Simulation summary

[r2SCAN+D3(BJ)] V2Sn3Se10 in P-3m1: mean density of states in a window of roughly ±0.4 eV centred on EF = 0.369 states/eV per atom, spin polarisation of the electronic states near the Fermi level = 70.62 %, maximum site-projected spin moment = 1.560 Bohr magnetons
[HSE06] CoZr4N5 in I4/m, spins ferromagnetic: mean density of states in a window of roughly ±0.4 eV centred on EF = 0.165 states/eV per atom, spin polarisation of the electronic states near the Fermi level = 8.76 %, maximum site-projected spin moment = 2.151 Bohr magnetons
[BEEF-vdW] Zn2CrS4 in Ama2: mean density of states in a window of roughly ±0.4 eV centred on EF = 0.359 states/eV per atom, spin polarisation of the electronic states near the Fermi level = 89.26 %, maximum site-projected spin moment = 2.131 Bohr magnetons
[PBEsol] ZrTiVN3 in P-3m1, P-3m1 ordering, 0% unlike pairs: mean density of states in a window of roughly ±0.4 eV centred on EF = 0.561 states/eV per atom, total-energy difference E − E(ordered P3m1) = 5.818 meV/atom
[MS-PBEl] pyrite iridium oxide, pressure: 10 GPa: mean density of states in a window of roughly ±0.4 eV centred on EF = 0.605 states/eV per atom
[v2-sregTM] Ba3SrNi2Bi2O12 in P-4m2: mean density of states in a window of roughly ±0.4 eV centred on EF = 0.228 states/eV per atom
[AM05] Hf3TiC2S2 in P-3m1, P-3m1 ordering, 20% unlike pairs: mean density of states in a window of roughly ±0.4 eV centred on EF = 0.237 states/eV per atom
[MVS] Ba3Sc2HfO9 in P-3m1, +1% (0001) biaxial strain: mean density of states in a window of roughly ±0.4 eV centred on EF = 0.804 states/eV per atom
[HSE06] Lu6Se5 in C2/m: mean density of states in a window of roughly ±0.4 eV centred on EF = 0.452 states/eV per atom
[vdW-DF-cx] Ti8MnWCo2 in C2/m, applied [100]–[010] shear of +4.5%: mean density of states in a window of roughly ±0.4 eV centred on EF = 1.353 states/eV per atom
[SOGGA] FeAu9Cu2 in P4/mmm: mean density of states in a window of roughly ±0.4 eV centred on EF = 0.565 states/eV per atom, spin polarisation of the electronic states near the Fermi level = -54.17 %, maximum site-projected spin moment = 3.087 Bohr magnetons
[r2SCAN] Y2V2O7 in Fd-3m, +1.5% biaxial strain in the (111) plane: mean density of states in a window of roughly ±0.4 eV centred on EF = 0.298 states/eV per atom, spin polarisation of the electronic states near the Fermi level = 99.92 %, maximum site-projected spin moment = 1.083 Bohr magnetons, strain-induced change in total energy = -11.59 meV/atom, average of the two in-plane principal stresses (tension taken as positive) = 5.129 GPa